Simulation summary

Within DFT (LDA), trigonal BaMg₂AsBi [P3m1, no. 156] (remark: doubtful: it includes the strain energy of another functional's geometry) is found to have a formation energy from the elements of -0.8 eV per atom.
rhombohedral SnHgPb₃S₅ [R3m, no. 160] was studied in DFT (LDA), where its atomic volume equals 23 Å3/atom.